DFT results

With r2SCAN+rVV10 with PBEsol's Born charges and ε∞, we obtain for the Ruddlesden-Popper phase Sr5Ti4O13 ((001) film clamped to the lattice of SrVO3, space group Ccce, the ideal Ruddlesden-Popper cell's axes a ≤ b, single domain at 0 K and fixed strain) (remark: this method missed its lab check) a mean static dielectric constant ε_0 of 85.2, an out-of-plane static κ of 71.1, a static ε_r (E ∥ a) of 92.3, a b-axis static dielectric constant of 92.3 and a static relative permittivity along the c axis of 71.1.
Calculations on a vacancy on the Hf sublattice in HfAl (Cmcm) with r²SCAN (remark: not checked against measurements; uses lower magnetic states in which it wasn't relaxed) yield a migration volume ΔV_m (∥ a) of 2.0 Å³, a Vineyard attempt frequency along a of 7.4 THz and a magnitude of the unstable-mode frequency at the saddle point along the a direction of 1.7 THz.
Calculations on the reaction HfI4 → HfI3* + I* on clean ruthenium (0001) surface (1.01 nm² cell, gas at 10 Pa) with transition-state theory on rev-vdW-DF2//r2SCAN+rVV10 (remark: this method missed its lab check on sticking probabilities; other bonds change too) yield an Arrhenius activation energy at 250 °C, relative to the adsorbed state of 0.08 eV, a log10 of the rate constant from the adsorbed state in s⁻¹ at 250 °C of 11.4, a log10(k_rev/s⁻¹) at 250 °C of 11.2 and a log10 of the one-way (forward) rate per site in s⁻¹ at 250 °C, with no reverse reaction of 3.9.
With transition-state theory on r2SCAN+rVV10, we obtain for the reaction O-H* + Ta(NMe2)5 → O-Ta(NMe2)4* + HNMe2 (Ta(NMe2)5 = pentakis(dimethylamido)tantalum) on OH-covered Cu2O(100) (5.6 bridging OH per nm²), a model for native Cu oxide (1.43 nm² cell, gas at 10 Pa) (remark: this method missed its lab check on sticking probabilities) a log10 of the net rate per site in s⁻¹ at 150 °C, ignoring competing reactions of 4.1, a log10 of the net rate per site in s⁻¹ at 250 °C, ignoring competing reactions of 4.0, a log10 of the net rate per site in s⁻¹ at 350 °C, ignoring competing reactions of 3.7 and a log10 of the net rate per site in s⁻¹ at 450 °C, ignoring competing reactions of 2.9.
Calculations on the gas-phase dissociative electron attachment e⁻ + Si(O)Me2 → Si(O)Me⁻ + CH3 with ωB97M-V//ωB97X-D3(BJ) (remark: not checked against measurements) yield a 0 K thermochemical threshold energy of 1.75 eV.
Calculations on a Ti interstitial defect in diamond cubic Si (charge +2, spin 1, about C3v symmetry, nucleus: Si with 4 Si at 2.35 to 2.42 Å and 1 Ti at 2.81 Å, 2.81 Å from the atom with the most spin, mean of 3 alike) with DD-PBE0 on HSE06 geometries yield a local spin population from Voronoi analysis of 0.090 electrons.
With HSE06 on r2SCAN geometries, we obtain for an O atom (bonded to 2 Ga and 1 Zn; 3.89 Å from the defect) at interstitial H (charge +1; as a hydroxyl; nearest metals In at 2.8 Å, Zn at 2.9 Å, In at 3.0 Å, Zn at 3.0 Å and In at 3.1 Å) in low-density amorphous structure of InGaZnO4 at 5.24 grams per cubic centimetre (remark: such values missed their lab check; a learned potential made the glass; includes a lasting rearrangement of the glass) a ¹⁷O quadrupole coupling constant (C_Q) of -6.33 MHz.
Calculations on a Cd dopant on a Si site in low quartz (SiO2) (net spin 0 μB at charge 0 and 1 μB at charge -1) with r²SCAN (remark: it has rearranged away from the named sites; a lower electronic state was found; such energies were too low in their lab check) yield a vertical emission energy for radiative electron capture at charge state 0 of 0.31 eV, an optical ionization energy (vertical) for electron detrapping from charge -1 of 6.22 eV, a vertical emission energy for radiative capture of a hole by the defect in charge state -1 of 0.39 eV and a vertical photoionisation energy for hole release from charge state 0 of 6.30 eV.
Calculations on a Cu monomer at a close-packed step on Al(100) with transition-state theory on r2SCAN+rVV10 (remark: this method missed its lab check on barriers; the prefactor is assumed, and may be tenfold off) yield a per-path rate constant for interlayer exchange down the step at 25 °C of 84 s⁻¹, a per-path rate constant for interlayer exchange down the step at 100 °C of 12000 s⁻¹, a per-path rate constant for interlayer exchange down the step at 250 °C of 3.5e+06 s⁻¹ and a per-path rate constant for interlayer exchange down the step at 400 °C of 8.2e+07 s⁻¹.
Calculations on gaseous GeOCl⁻ (singlet, anion of: chlorooxogermanium) with ωB97X-D3(BJ) yield a harm. freq. (mode 1/3, ascending) of 186 cm⁻¹, a harm. freq. (mode 2/3, ascending) of 258 cm⁻¹ and a harm. freq. (mode 3/3, ascending) of 941 cm⁻¹.
With PBE0-D3(BJ)//ωB97X-D3(BJ), we obtain for the gas-phase ion-pair formation e⁻ + Ta(NtBu)(NMe2) → Ta(NtBu)⁺ + NMe2⁻ + e⁻ (remark: not checked against measurements; a ground state's spin is unsure) a 0 K thermochemical threshold energy of 10.03 eV.
With HISS, we obtain for an O vacancy with added NH near the interface of amorphous Al2O3 on amorphous InGaZnO4 (0.7 Å into the amorphous InGaZnO4 from interface 2) (remark: one site in one model; the passivant doesn't stay bonded at the defect; includes a wider rearrangement of the stack; an unsure charge correction; the same calculation in HSE06 missed its lab check) a +4/+2 trap level above the valence band edge of amorphous InGaZnO4 of 1.03 eV.
Calculations on a vacancy on the Ga sublattice neighboring a vacancy on the O sublattice in β-Ga2O3 (charge 0, spin 1/2, on the Ga site with 4 O at a mean 1.84 Å and the O site with 3 Ga at a mean 1.91 Å, about Cs symmetry, nucleus: Ga with 6 O at 1.96 to 2.03 Å, part of the defect, 3.67 Å from the atom with the most spin) with HSE yield an e²qQ/h for ⁶⁹Ga of 18.7 MHz, a quadrupole asymmetry parameter of 0.47 and a local spin population from Voronoi analysis of 0.000 electrons.
With rev-vdW-DF2, we obtain for Si-terminated PtSi(011) slab (axes b < a < c) carrying adsorbed CH2 (remark: this method missed its lab check) a formation energy relative to CH4(g) and H2(g) of 0.94 eV.
With PBEsol ΔSCF on r2SCAN+rVV10 geometries, we obtain for a C atom (in C4H12NSi; bonded to 3 H and Si; C-Si 1.86 Å) of the adsorbed product of the step SiMe2(NMe2)2 → SiMe2(NMe2)* + NMe2* on pristine α-Al2O3(0001) (coverage 0.73 per nm²) (remark: its lab check passed, but had no case like this; the product may have lower forms) a C 1s binding energy (referenced to the vacuum level of the adsorbate-free surface, calibrated to one measured line) of 289.12 eV.
With r²SCAN, we obtain for F on O's site in amorphous In-Ga-Zn oxide (In:Ga:Zn = 3:2:1) (remark: a learned potential made the glass; not checked against measurements) an RMS deviation of the O vacancy filling reaction energy from its site average (source ½F2, q = 0 unfilled and +1 filled, electron chemical potential at the CBM) of 0.31 eV and an RMS deviation of the O vacancy filling reaction energy from its site average (source ½F2, q = +2 unfilled and +1 filled, electron chemical potential at the CBM) of 0.34 eV.
Calculations on the elementary step cyclo[C(CH2)CHCHCHCH]* → cyclo[C(CH)CHCHCHCH]* + H* on the Ir(111) surface with optB88-vdW//rev-vdW-DF2 (remark: not checked against measurements) yield an energy change of the surface reaction, each species adsorbed on its own of 0.68 eV.
Calculations on the 8-formula-unit anatase TiO2 supercell with 1 Zr substituted for Ti ((101) film at 0% biaxial strain, space group P-42m, the ideal anatase cell's axes) with GGA-PBEsol (remark: the same calculation in PBEsol on the r2SCAN+rVV10 structure missed its lab check) yield an aa component of the electronic dielectric tensor of 6.55, a b-axis optical permittivity of 6.55 and an ε_∞ (E ∥ c) of 5.94.
Calculations on hydrogen at the coincidence-lattice interface of ruthenium (0001) with the nitrogen-terminated (111) face of TiN (one solute atom per 1.01 nm², matched at 16:13 surface cells, rotated by 13.9°, TiN strained by 0.3% and 0.3%) with r²SCAN (remark: not checked against measurements; an idealized interface, with no sites tried inside the TiN) yield a ΔE_FS of an interstitial solute, bulk Ru site to Ru fracture surface (negative if bound) of -0.95 eV.
With GGA-PBEsol, we obtain for Ruddlesden-Popper Sr3Ti2O7 with 4 Ca for Sr in 2 formula units (lowest arrangement found, stress-free, space group Cmc21, the ideal Ruddlesden-Popper cell's axes a ≤ b) (remark: not checked against measurements; the cell is polar, so this may be a frozen ferroelectric's response; includes local shifts around the defects) a P_ionic from formal oxidation states of 15.6 μC/cm2.
Calculations on the reaction [C2H3O2]* + Hf(NMe2)4 → NMe2* + [C2H3O2]Hf(NMe2)3* (Hf(NMe2)4 = tetrakis(dimethylamido)hafnium) at a full inhibitor layer of acetic acid (bound by AcOH → C2H3O2* + ½ H2; 5.6 per nm²), less one molecule per cell, on bare TiN(100) (1.78 nm² cell, gas at 10 Pa) with transition-state theory on optB88-vdW//r2SCAN+rVV10 (remark: not checked against measurements; its electronic state is in doubt; the product can fall back, so it assumes a further step that takes 1 s; with estimated vibrations) yield a log10 of the net rate per site in s⁻¹ at 150 °C, ignoring competing reactions of -13.7, a log10 of the net rate per site in s⁻¹ at 250 °C, ignoring competing reactions of -14.6 and a log10 of the net rate per site in s⁻¹ at 350 °C, ignoring competing reactions of -15.5.
With binary-encounter-Bethe (BEB) theory on Hartree-Fock orbitals with an ωB97M-V threshold, we obtain for gaseous SiFBr3 (name: tribromofluorosilane) (remark: not checked against measurements) an electron collisional ionisation rate coefficient in a Maxwellian plasma with kT_e = 2 eV of 2.5e-16 m³/s, an electron collisional ionisation rate coefficient in a Maxwellian plasma with kT_e = 3 eV of 2.5e-15 m³/s, an electron collisional ionisation rate coefficient in a Maxwellian plasma with kT_e = 5 eV of 1.8e-14 m³/s and an electron collisional ionisation rate coefficient in a Maxwellian plasma with kT_e = 10 eV of 9.9e-14 m³/s.
Calculations on a surface Hf atom (bonded to 6 O, and to Cl of the adsorbate; 3.3 Å below the adsorbate-free surface's top heavy atom) beside intact adsorbed AlCl3 on amorphous HfO2 with 6.7 OH per nm² (coverage 0.84 per nm²) with PBEsol ΔSCF on r2SCAN+rVV10 geometries (remark: its lab check passed, but had no case like this; one small patch, and a learned potential made the glass; its calibration, in a metal, may not carry over; a bond of the surface opens; less sure for a transition metal in a compound) yield a Hf 4f7/2 binding energy (referenced to the vacuum level of the adsorbate-free surface, calibrated to one measured line) of 20.50 eV.
With HSE, we obtain for a Mn interstitial defect in ZrO2 (P42/nmc) (remark: a lower state may be missing; less sure for a partly filled d or f shell; the host's gap may be too narrow; this method missed its lab check) a transition level ε(+3/+2) measured from the VBM of 2.94 eV, a transition level ε(+3/+2) measured down from the CBM of 2.80 eV, a transition level ε(+2/+1) measured from the VBM of 4.19 eV, a transition level ε(+2/+1) measured down from the CBM of 1.55 eV, a transition level ε(+1/0) measured from the VBM of 4.66 eV and a transition level ε(+1/0) measured down from the CBM of 1.08 eV.